We ran GGA-PBE on NiWO4 (P2/c) (remark: of the electrons alone, at long wavelengths) and found that its optical index n is 2.88 and its birefringence Δn is 0.192.
In experiments on AlSb (F-43m), the refractive index is 3.18. We ran PBE0 on zinc blende aluminum antimonide (remark: of the electrons alone, at long wavelengths) and found that its optical index n is 3.12 and its birefringence Δn is 0.000.
We ran r²SCAN+D3 on Ba9SrTi10O30 (P4) (remark: of the electrons alone, at long wavelengths) and found that its optical index n is 2.36 and its birefringence Δn is 0.125.
We ran r²SCAN on monazite-type samarium phosphate (structure relaxed with r2SCAN+rVV10) (remark: of the electrons alone, at long wavelengths) and found that its optical index n is 1.82 and its birefringence Δn is 0.0657.
In experiments on BaZnF4 (Cmc21), the refractive index is 1.507 (at 1060 nm, middle principal value). We ran GGA-PBE on BaZnF4 (Cmc21) (remark: of the electrons alone, at long wavelengths) and found that its optical index n is 1.58 and its birefringence Δn is 0.0396.
When orthorhombic lead hafnate (#55) is calculated with HSEsol (remark: of the electrons alone, at long wavelengths), the optical index n is 2.29 and the birefringence Δn is 0.0365.
We ran HSE on BaGa2Ge2O8 (P21/c) (remark: of the electrons alone, at long wavelengths) and found that its optical index n is 1.65 and its birefringence Δn is 0.0221.
In experiments on Mg2Sn (Fm-3m), the refractive index is 4.2 (at 550 nm, approximate value). We ran HSEsol on cubic magnesium stannide (remark: of the electrons alone, at long wavelengths) and found that its optical index n is 3.92 and its birefringence Δn is 0.000.